* SrZr(BO3)2 [#148]: HSE06 ΔE_f -3.06 eV per atom
* magnesium palladium silicide MgPd2Si [#62]: r2SCAN+rVV10, from the Fermi surface mean free-carrier plasma frequency ω_pl 4.16 eV
* Pd-Zn compound Pd3Zn10 [#8]: r2SCAN average volume per atom 14.2 A^3/atom
* NiMnO2(OH) [#36]: r2SCAN mass density 4.94 g cm⁻³, energy relative to the most stable decomposition products -9 meV atom⁻¹, atomisation energy per atom 4.66 eV per atom